Computed values

MgNiRuGe [F-43m]
functional: r2SCAN
V/N: 13 Å3/atom

CsEuBi [P4/nmm]
functional: r2SCAN+rVV10
V/N: 47 Å3/atom

RbLi3U4S12 [Im-3]
functional: r2SCAN
V/N: 24 Å3/atom

FrTa(AsO4)2 [C2/m]
functional: r2SCAN
V/N: 18 Å3/atom

AgMnOS [P4/nmm]
functional: r2SCAN
V/N: 16 Å3/atom

TaVSi4 [P2]
functional: r2SCAN
V/N: 14 Å3/atom

AuTaS2 [P6_3/mmc]
functional: r2SCAN
V/N: 19 Å3/atom

LaNiPdAl5 [Imm2]
functional: r2SCAN
V/N: 18 Å3/atom

LaHfTa3O11 [C2]
functional: r2SCAN
V/N: 13 Å3/atom

BaLa5Sn3 [P63/mcm]
functional: r2SCAN
V/N: 34 Å3/atom

C10H18AgN3O6 [P-1]
functional: r2SCAN+rVV10
V/N: 9 Å3/atom

Ag3SnTe4 [Pmn2_1]
functional: r2SCAN+rVV10
V/N: 32 Å3/atom

YCoAl11 [C2/m]
functional: r2SCAN
V/N: 16 Å3/atom

KUCl5 [C2/c]
functional: r2SCAN+U
V/N: 35 Å3/atom

Pb2Bi2Te4S [P-3m1]
functional: r2SCAN+rVV10
V/N: 33 Å3/atom

KMgVF6 [Imma]
functional: r2SCAN+U
V/N: 15 Å3/atom